| Crystal | Space group | Method | Remark | Result | measured |
|---|---|---|---|---|---|
| KNbO3 | Pm-3m | AM05 | - | elastic stiffness coefficient c33 408 GPa; elastic stiffness coefficient c44 94.5 GPa; elastic stiffness coefficient c66 94.5 GPa | C44 90 GPa (cubic perovskite) |
| CsCl-type TlI | - | PBE0 | too near zero to be told from an imaginary frequency | ωTO(Γ) 19.5 cm^-1 | zone-centre TO phonon 52 cm⁻¹ (CsCl type) |